Calculated properties

[rVV10] CdAu2F8 [C2/m, monoclinic] (remark: without LO-TO splitting): ω_max(Γ) = 558 cm⁻¹
[DFT (LDA)] NbAg4 [I4/m, tetragonal], (001)-plane biaxial strain: -3% (remark: without LO-TO splitting): ω_max(Γ) = 218 cm⁻¹